First-principles data

An O atom (bonded to 3 In at 2.08 to 2.17 Å) in a-In-Zn-O (cation ratio In:Zn = 1:5) (defect-free, quenched sample 1) was studied in HSE06 on r2SCAN geometries (remark: such values missed their lab check; a learned potential made the glass), where its ¹⁷O C_Q equals 3.55 MHz. Within HSE06 on r2SCAN geometries, an O atom (bonded to 2 In and 1 Ga; 3.18 Å from the defect) at an O vacancy (charge +2; the missing O was bonded to 3 In and 1 Ga; nearest metals Ga at 2.0 Å, In at 2.3 Å, In at 2.5 Å, In at 2.7 Å and In at 3.3 Å) in amorphous In-Ga oxide (In:Ga = 1:1) (remark: such values missed their lab check; a learned potential made the glass) is found to have a ¹⁷O C_Q of 6.10 MHz. An O atom (bonded to 1 In, 1 Ga and 2 Zn; 2.75 Å from the defect) at interstitial H (charge +1; as a hydroxyl; nearest metals Ga at 2.4 Å, Zn at 2.4 Å, Zn at 2.5 Å, Zn at 2.8 Å and Ga at 2.9 Å) in amorphous InGaZnO4 was studied in HSE06 on r2SCAN geometries (remark: such values missed their lab check; a learned potential made the glass), where its ¹⁷O C_Q equals 2.14 MHz. Within r2SCAN, an O atom (bonded to 2 In and 2 Zn; 2.73 Å from the defect) at an O vacancy holding two H (charge +2; as one H on metal and a hydroxyl; the missing O was bonded to 1 In, 1 Ga and 2 Zn; nearest metals In at 2.0 Å, Zn at 2.2 Å, Zn at 2.4 Å, Ga at 2.6 Å and Zn at 3.5 Å) in amorphous mixed oxide of indium, gallium and zinc in the atomic proportions 1:1:2 (remark: such values missed their lab check; a learned potential made the glass; includes a lasting rearrangement of the glass) is found to have a ¹⁷O C_Q of -1.76 MHz and a quadrupolar asymmetry parameter ηQ of 0.59. Within r2SCAN with semicore states, an O atom (bonded to 2 In and 2 Zn at 1.94 to 2.25 Å) in amorphous mixed oxide of indium, gallium and zinc in the atomic proportions 2:1:2 (defect-free, quenched sample 2) (remark: such values missed their lab check; a learned potential made the glass) is found to have a ¹⁷O C_Q of 1.89 MHz. An O atom (bonded to 2 Ga and 1 Zn at 1.84 to 2.12 Å) in a-Ga-Zn-O (cation ratio Ga:Zn = 1:1) (defect-free, quenched sample 2) was studied in HSE06 on r2SCAN geometries (remark: such values missed their lab check; a learned potential made the glass), where its ¹⁷O C_Q equals 5.95 MHz. Within r2SCAN, an O atom (bonded to 1 In and 2 Zn; 2.22 Å from the defect) at an O vacancy (charge +2; the missing O was bonded to 2 In and 2 Ga; nearest metals Ga at 2.3 Å, In at 2.3 Å, Ga at 2.6 Å, In at 2.6 Å and In at 3.4 Å) in amorphous mixed oxide of indium, gallium and zinc in the atomic proportions 4:2:3 (remark: such values missed their lab check; a learned potential made the glass; the sign means little, as η is near 1) is found to have a ¹⁷O C_Q of 4.28 MHz and a quadrupolar asymmetry parameter ηQ of 1. An O atom (bonded to 3 In at 2.06 to 2.15 Å) (the lower in coupling of 2 such) in amorphous mixed oxide of indium, gallium and zinc in the atomic proportions 3:1:1 (defect-free, quenched sample 1) was studied in r2SCAN (remark: such values missed their lab check; a learned potential made the glass), where its ¹⁷O C_Q equals -3.02 MHz and its quadrupolar asymmetry parameter ηQ equals 0.57. Within r2SCAN, an O atom (bonded to 2 Ga and 1 Zn at 1.79 to 2.05 Å) in a-Ga-Zn-O (cation ratio Ga:Zn = 5:1) (defect-free, quenched sample 2) (remark: such values missed their lab check; a learned potential made the glass) is found to have a ¹⁷O C_Q of 5.30 MHz and a quadrupolar asymmetry parameter ηQ of 0.60. Within HSE06 on r2SCAN geometries, an O atom (bonded to 1 In, 1 Ga and 1 Zn; 2.92 Å from the defect) at an O vacancy holding two H (charge +2; as one H on metal and a hydroxyl; the missing O was bonded to 2 In, 1 Ga and 1 Zn; nearest metals Ga at 1.7 Å, In at 2.2 Å, Zn at 2.6 Å, In at 2.7 Å and Ga at 3.7 Å) in amorphous mixed oxide of indium, gallium and zinc in the atomic proportions 1:3:2 (remark: such values missed their lab check; a learned potential made the glass) is found to have a ¹⁷O C_Q of 5.09 MHz. Within HSE06 on r2SCAN geometries, an O atom (bonded to 4 In; 3.57 Å from the defect) at interstitial H (charge -1; as H on metal; nearest metals In at 1.9 Å, In at 2.3 Å, Zn at 2.6 Å, Zn at 2.9 Å and In at 3.2 Å) in amorphous In-Zn oxide (In:Zn = 5:1) (remark: such values missed their lab check; a learned potential made the glass; usually not the lowest form at this charge) is found to have a ¹⁷O C_Q of -2.51 MHz. An O atom (bonded to 1 In and 2 Ga; 3.61 Å from the defect) at interstitial H (charge +1; as a hydroxyl; nearest metals Ga at 2.4 Å, Zn at 2.7 Å, In at 2.7 Å, Ga at 2.8 Å and In at 3.0 Å) in amorphous mixed oxide of indium, gallium and zinc in the atomic proportions 1:2:1 was studied in HSE06 on r2SCAN geometries (remark: such values missed their lab check; a learned potential made the glass), where its ¹⁷O C_Q equals 6.12 MHz. An O atom (bonded to 1 In, 1 Ga and 1 Zn at 1.81 to 2.17 Å) in amorphous mixed oxide of indium, gallium and zinc in the atomic proportions 5:1:3 (defect-free, quenched sample 1) was studied in LAK on r2SCAN geometries (remark: such values missed their lab check; a learned potential made the glass), where its ¹⁷O C_Q equals 3.77 MHz. Within r2SCAN with semicore states, an O atom (bonded to 4 In at 2.11 to 2.33 Å) in amorphous mixed oxide of indium, gallium and zinc in the atomic proportions 4:1:1 (defect-free, quenched sample 3) (remark: such values missed their lab check; a learned potential made the glass) is found to have a ¹⁷O C_Q of -1.79 MHz. An O atom (bonded to 2 Ga and 2 Zn; 2.81 Å from the defect) at an O vacancy holding one H (charge -1; as H on metal; the missing O was bonded to 2 Ga and 2 Zn; nearest metals Ga at 1.8 Å, Zn at 2.6 Å, Zn at 2.8 Å, Zn at 3.3 Å and Zn at 3.4 Å) in a-Ga-Zn-O (cation ratio Ga:Zn = 1:2) was studied in HSE06 on r2SCAN geometries (remark: such values missed their lab check; a learned potential made the glass; metals trap two of the electrons, and in HSE06 such forms are almost never as stable as charge +1; includes a lasting rearrangement of the glass; the sign means little, as η is near 1), where its ¹⁷O C_Q equals 2.61 MHz. An O atom (neighbours Ga at 1.86 Å (which has 4 O), Zn at 1.99 Å (4 O), Zn at 2.00 Å (5 O), In at 2.42 Å (6 O); 2.08 Å from the defect) at an O vacancy (charge +2; the missing O was bonded to 2 In and 2 Zn; nearest metals Zn at 2.3 Å, In at 2.4 Å, Zn at 2.5 Å, In at 2.6 Å and Zn at 3.0 Å) in amorphous In-Ga-Zn oxide (In:Ga:Zn = 5:1:6) was studied in LAK on r2SCAN geometries (remark: such values missed their lab check; a learned potential made the glass; the sign means little, as η is near 1), where its ¹⁷O C_Q equals 0.99 MHz and its quadrupolar asymmetry parameter ηQ equals 0.99. An O atom (bonded to 4 In; 2.96 Å from the defect) at an O vacancy holding one H (charge -1; as H on metal; the missing O was bonded to 4 In; nearest metals In at 2.2 Å, In at 2.2 Å, In at 2.2 Å, In at 2.3 Å and In at 3.6 Å) in amorphous mixed oxide of indium, gallium and zinc in the atomic proportions 10:1:1 was studied in LAK on r2SCAN geometries (remark: such values missed their lab check; a learned potential made the glass; it may ionize in a larger cell; metals trap two of the electrons, and in HSE06 such forms are almost never as stable as charge +1), where its ¹⁷O C_Q equals 1.97 MHz. Within r2SCAN, an O atom (bonded to 3 In and 1 Zn; 3.80 Å from the defect) at interstitial H (charge -1; as a hydroxyl; nearest metals Ga at 2.4 Å, In at 2.5 Å, In at 2.6 Å, Zn at 2.7 Å and In at 3.0 Å) in amorphous In-Ga-Zn oxide (In:Ga:Zn = 2:1:1) (remark: such values missed their lab check; a learned potential made the glass; it may ionize in a larger cell; metals trap two of the electrons, and in HSE06 such forms are almost never as stable as charge +1) is found to have a ¹⁷O C_Q of -2.85 MHz and a quadrupolar asymmetry parameter ηQ of 0.45. Within LAK on r2SCAN geometries, an O atom (bonded to 4 In at 2.08 to 2.41 Å) in amorphous In2O3 (defect-free, quenched sample 4) (remark: such values missed their lab check; a learned potential made the glass) is found to have a ¹⁷O C_Q of -2.81 MHz. Within HSE06 on r2SCAN geometries, an O atom (bonded to 3 In and 1 Zn at 1.95 to 2.31 Å) in amorphous In-Zn oxide (In:Zn = 1:1) (defect-free, quenched sample 3) (remark: such values missed their lab check; a learned potential made the glass) is found to have a ¹⁷O C_Q of 2.01 MHz. An O atom (bonded to 1 Ga and 2 Zn; 3.94 Å from the defect) at interstitial H (charge +1; as a hydroxyl; nearest metals Zn at 2.4 Å, Zn at 2.6 Å, Zn at 2.6 Å, Zn at 2.6 Å and Zn at 2.7 Å) in a-Ga-Zn-O (cation ratio Ga:Zn = 1:5) was studied in LAK on r2SCAN geometries (remark: such values missed their lab check; a learned potential made the glass), where its ¹⁷O C_Q equals 3.92 MHz. Within LAK on r2SCAN geometries, an O atom (bonded to 3 Ga; 2.99 Å from the defect) at an O vacancy holding one H (charge +1; as H on metal; the missing O was bonded to 3 Ga; nearest metals Ga at 1.7 Å, Ga at 1.9 Å, Ga at 2.5 Å, Ga at 3.1 Å and Ga at 3.5 Å) in amorphous Ga2O3 (remark: such values missed their lab check; a learned potential made the glass) is found to have a ¹⁷O C_Q of 6.29 MHz. Within HSE06 on r2SCAN geometries, an O atom (bonded to 3 In and 1 Ga; 2.73 Å from the defect) at interstitial H (charge -1; as H on metal; nearest metals In at 1.8 Å, Ga at 2.2 Å, Zn at 2.3 Å, In at 3.1 Å and In at 3.3 Å) in amorphous mixed oxide of indium, gallium and zinc in the atomic proportions 3:1:2 (remark: such values missed their lab check; a learned potential made the glass; usually not the lowest form at this charge) is found to have a ¹⁷O C_Q of -3.45 MHz. An O atom (bonded to 1 In and 2 Ga; 3.15 Å from the defect) at an O vacancy (charge +2; the missing O was bonded to 1 In and 2 Ga; nearest metals Ga at 1.7 Å, Ga at 2.1 Å, In at 2.8 Å, Zn at 3.0 Å and Ga at 3.4 Å) in amorphous In-Ga-Zn oxide (In:Ga:Zn = 1:4:1) was studied in r2SCAN (remark: such values missed their lab check; a learned potential made the glass), where its ¹⁷O C_Q equals 6.14 MHz and its quadrupolar asymmetry parameter ηQ equals 0.33.